aqueous [Ru(C6H5N3)2(H2O)4]³⁺, octahedral, doublet, ligand bound by 2 ring N, protonated at ring N ×2; ligand, in any protonation state: benzotriazole; ωB97M-V/SMD//B3LYP-D4 with no outer waters; lowest Wiberg bond order from Ru to the ligand's ring N 0.51; highest Wiberg bond order from Ru to the ligand's ring N 0.52; minimum ruthenium–water Wiberg bond index 0.32; maximum ruthenium–water bond order (Wiberg) 0.36